{"compound": "BiYNa₂Te₄", "space_group": "P2/m", "method": "HSE06 hybrid DFT", "remark": "doubtful", "electron effective mass [electron masses]": 0.20}
{"compound": "KBrI6", "space_group": "R-3m", "method": "r2SCAN meta-GGA", "electron effective mass [electron masses]": 0.23}
{"compound": "C₂₈H₁₄S₂", "space_group": "P-1", "method": "r2SCAN+D3(BJ)", "remark": "doubtful: the cell isn't fully relaxed", "electron effective mass [electron masses]": 5.34}
{"compound": "CsYHgSe3", "space_group": "Cmcm", "system": "-0.75% uniaxial strain along [010]", "method": "TASK", "electron effective mass [electron masses]": 0.39}
{"compound": "double perovskite NbAlSr₂O₆", "system": "+3% (001) biaxial strain", "method": "DFT (PBEsol)", "electron effective mass [electron masses]": 0.92}
{"compound": "ZnCdMgSe₃", "space_group": "P6₃mc", "system": "under an applied pressure of 6 GPa", "method": "GLLB-SC", "electron effective mass [electron masses]": 0.15}
{"compound": "CaSiN₂", "space_group": "P4/nmm", "method": "r2SCAN meta-GGA", "electron effective mass [electron masses]": 0.46}
{"compound": "C₆H₄Br₂O₂S", "space_group": "Pc", "method": "r2SCAN+D3(BJ)", "remark": "doubtful", "electron effective mass [electron masses]": 1.00}
{"compound": "Cd₅SSeTe₃", "space_group": "R3m", "method": "r2SCAN meta-GGA", "electron effective mass [electron masses]": 0.10}
{"compound": "SiP₂O₆F₂", "space_group": "P-3", "system": "+1.5% biaxial strain parallel to (0001), zero out-of-plane strain", "method": "DFT-LDA", "electron effective mass [electron masses]": 0.94}
{"compound": "K3SF", "space_group": "Pm-3m", "method": "r2SCAN meta-GGA", "electron effective mass [electron masses]": 0.35}
{"compound": "Pb2BiTaO6", "space_group": "C2/m", "method": "rev-vdW-DF2", "electron effective mass [electron masses]": 0.45}
{"compound": "B3 BeTe", "system": "under uniaxial strain of -1.2% in the [110] direction", "method": "HSE06 hybrid DFT", "electron effective mass [electron masses]": 0.34}
{"compound": "BaSiSb2O8", "space_group": "C2/m", "method": "DFT (PBEsol)", "electron effective mass [electron masses]": 0.42}
{"compound": "monoclinic ZrO₂", "space_group": "P2₁/c", "method": "DFT (PBEsol)", "electron effective mass [electron masses]": 1.41}
{"compound": "CdNa₄As₂", "space_group": "R-3m", "method": "DFT (PBEsol)", "electron effective mass [electron masses]": 0.14}
{"compound": "CsAuS2", "space_group": "Cmcm", "method": "DFT (PBEsol)", "electron effective mass [electron masses]": 0.72}
{"compound": "BN", "space_group": "P4₂/mnm", "method": "DFT (PBEsol)", "electron effective mass [electron masses]": 0.43}
{"compound": "ZnHgMg₃Te₅", "space_group": "R3m", "method": "vdW-DF-C09", "electron effective mass [electron masses]": 0.10}
{"compound": "moganite (SiO2)", "space_group": "C2/c", "system": "+1.6% biaxial strain in the (010) plane, other dimensions held", "method": "r2SCAN meta-GGA", "electron effective mass [electron masses]": 0.50, "expt.": "SiO2 (amorphous): electron mass = 0.5 m_e (film, tunnelling effective mass, thermally grown thin oxide, Fowler-Nordheim tunnelling)"}
{"compound": "Ca₃SrS₄", "space_group": "Cmmm", "method": "BEEF-vdW", "remark": "doubtful", "electron effective mass [electron masses]": 0.46}
{"compound": "Ag6PNbS8", "space_group": "P-4m2", "method": "DFT (PBEsol)", "remark": "doubtful", "electron effective mass [electron masses]": 1.30}
{"compound": "PNO₂Br₆", "space_group": "C2/m", "method": "rev-vdW-DF2", "remark": "doubtful: the gap is so narrow that the bands may be inverted", "electron effective mass [electron masses]": 6.65}
{"compound": "Cs2HI", "space_group": "P4/mbm", "method": "DFT (PBEsol)", "electron effective mass [electron masses]": 0.60}
{"compound": "HfMg₂GeO₆", "space_group": "R3", "system": "under uniaxial strain of +2.4% in the [0001] direction", "method": "WC", "electron effective mass [electron masses]": 0.43}
{"compound": "HgMoO4", "space_group": "C2/c", "method": "DFT (PBEsol)", "electron effective mass [electron masses]": 0.75}
{"compound": "NaAl2S3I", "space_group": "Cm", "method": "mBJ", "remark": "doubtful", "electron effective mass [electron masses]": 0.57}
{"compound": "SnBa₃O₅", "space_group": "P-43m", "system": "at the lattice parameters of Ba₃GeO₅", "method": "MS2", "electron effective mass [electron masses]": 0.46}
{"compound": "Au₂SrBaS₂Cl₂", "space_group": "P4mm", "method": "r2SCAN meta-GGA", "electron effective mass [electron masses]": 0.30}
{"compound": "SnNiLuLi", "space_group": "F-43m", "method": "HISS", "electron effective mass [electron masses]": 0.44}
{"compound": "GaCd₂LiS₄", "space_group": "I-4", "system": "+4.5% (001) biaxial strain", "method": "GLLB-SC", "electron effective mass [electron masses]": 0.24}
{"compound": "3R-GaSe", "system": "under uniaxial strain of +0.5% in the [11-20] direction", "method": "HSE06+D3", "electron effective mass [electron masses]": 0.15, "expt.": "unstrained GaSe (phase not stated): electron mass = 1.6 m_e (along c)"}